{"compound": "cubic Pb3SnTe4", "space_group": "Pm-3m", "method": "r2SCAN+rVV10", "remark": "has imaginary modes", "most negative phonon frequency [cm-1]": -43}
{"compound": "triclinic Ba3Te4O11", "space_group": "P-1", "system": "p-type carriers", "method": "HSE06 with spin–orbit coupling", "remark": "The holes are so heavy that they may hop rather than move in bands, which the calculation assumes", "S at carrier concentration 1e+18 cm⁻³ and T = 600 K [μV/K]": 757, "S at carrier concentration 1e+19 cm⁻³ and T = 600 K [μV/K]": 559, "S at carrier concentration 1e+20 cm⁻³ and T = 600 K [μV/K]": 360, "S at carrier concentration 1e+21 cm⁻³ and T = 600 K [μV/K]": 158}
{"compound": "orthorhombic Ba2CuO3", "space_group": "Immm", "system": "absolute temperature 600 K", "method": "DFT-r2SCAN", "lattice thermal conductivity κ_L in the a direction [W/m-K]": 2.5, "lattice thermal conductivity along the b axis [W/m-K]": 2.9, "lattice thermal conductivity along [001] [W/m-K]": 2.7}
{"compound": "half-Heusler HfCoBi", "method": "DFT-r2SCAN", "low-frequency dielectric constant": 26.6}
{"compound": "rhombohedral InAl(BO3)2", "space_group": "R-3", "method": "DFT-r2SCAN", "average volume per atom [Å³/atom]": 9.1}
{"compound": "orthorhombic MgTe2O5", "space_group": "Pbcn", "method": "DFT-r2SCAN", "Mg phonon band center [cm-1]": 301, "Te phonon band center [cm-1]": 182, "O phonon band center [cm-1]": 409}
{"compound": "rhombohedral CdInPSe", "space_group": "R3m", "method": "r2SCAN+rVV10", "u_rms of Cd along c at 298 K [Å]": 0.125, "u_rms of Cd perpendicular to c at 298 K [Å]": 0.143, "u_rms of In along c at 298 K [Å]": 0.118, "u_rms of In perpendicular to c at 298 K [Å]": 0.108, "u_rms of P along c at 298 K [Å]": 0.113, "u_rms of P perpendicular to c at 298 K [Å]": 0.102}
{"compound": "La2Se2S", "space_group": "Cmc21", "method": "r2SCAN and r2SCAN+rVV10", "refractive index n_a (E ∥ a)": 2.683, "n_b": 2.742, "n_c": 2.643}
{"compound": "tetragonal AlVAsO6", "space_group": "P42nm", "system": "absolute temperature 600 K", "method": "r2SCAN+U", "frequency at 50% cumulative lattice thermal conductivity [cm-1]": 114, "frequency at 90% cumulative lattice thermal conductivity [cm-1]": 336}
{"compound": "NZP-type CsZr2(PO4)3", "system": "absolute temperature 600 K", "method": "DFT-r2SCAN", "ω at 50% κ_ph accumulation (100 nm grains) [cm-1]": 93, "ω at 90% κ_ph accumulation (100 nm grains) [cm-1]": 328}
{"compound": "monoclinic SrCF", "space_group": "C2/m", "method": "DFT-r2SCAN", "vibrational Helmholtz energy A_vib at 50 K [meV/atom]": 56, "vibrational Helmholtz energy A_vib at 100 K [meV/atom]": 53, "vibrational Helmholtz energy A_vib at 200 K [meV/atom]": 39, "vibrational Helmholtz energy A_vib at 298 K [meV/atom]": 16, "vibrational Helmholtz energy A_vib at 600 K [meV/atom]": -97, "vibrational Helmholtz energy A_vib at 1000 K [meV/atom]": -302}
{"compound": "tetragonal Ba2Fe2As4O11", "space_group": "I4/mcm", "method": "r2SCAN+U", "remark": "without LO-TO splitting", "highest Γ-point phonon frequency [cm-1]": 879}
{"compound": "monoclinic BiTeO4", "space_group": "C2", "method": "DFT-r2SCAN", "high-frequency dielectric constant": 5.31, "ionic permittivity": 33.9, "index of refraction": 2.30, "birefringence Δn": 0.165, "normal-incidence reflectance below the band gap": 0.156, "α_e [Å³ per formula unit]": 11.8}
{"compound": "double perovskite Ba2HoSbO6", "system": "p-type carriers", "method": "r2SCAN with spin–orbit coupling", "max. power factor/τ (T = 300 K) [×10¹⁰ W/(m K² s)]": 34, "max. power factor/τ (T = 600 K) [×10¹⁰ W/(m K² s)]": 58, "max. power factor/τ (T = 900 K) [×10¹⁰ W/(m K² s)]": 67}
{"compound": "monoclinic ZnNiF5", "space_group": "C2/c", "method": "r2SCAN+U", "heat capacity per unit mass at constant volume and 298 K [kJ/(kg K)]": 0.662}
{"compound": "orthorhombic La2MnO2Se2", "space_group": "Cmc21", "method": "r2SCAN and HSE06", "highest polar longitudinal optical phonon frequency [cm-1]": 552}